DFT results

formula, symmetry, theory, remark, ΔEf [eV per atom]
In6AsSb5, Pmm2, PBEsol+D3(BJ), doubtful: it includes the strain energy of another functional's geometry, 0.00
Ag2GaInLa4, "R-3m, #166", r2SCAN, -, -0.47
AsAu2Rb, "Cmcm, #63", PBEsol, -, -0.24
HfS4Sn, "P2/m, #10", HSE06, doubtful: it includes the strain energy of another functional's geometry, -1.03